- wurtzite AlN in P63mc, C on N's site next to Mg on Al's site, charge 0, spin 1, about Cs symmetry, nucleus: N with 4 Al at 1.88 to 1.90 Å, 2.97 Å from the atom with the most spin, mean of 2 alike: r2SCAN on HSE06 geometries (remark: the ground state is unsure; in a test radical the isotropic part was over 25% off the all-electron value) ¹⁴N isotropic hyperfine coupling constant 4.12 MHz, ¹⁴N dipolar HFCC A_dip (A∥ = A_iso + 2A_dip) 1.95 MHz